Calculated properties

In0.25Al0.75As0.125P0.875/In0.0625Al0.9375P0.6875Sb0.3125 heterojunction grown on GaAs(001)
functional: HSE06 + spin-orbit coupling
hole barrier from the first layer into the second: -0.647 eV
calculated first layer's gap: 2.021 eV
calculated second layer's gap: 1.415 eV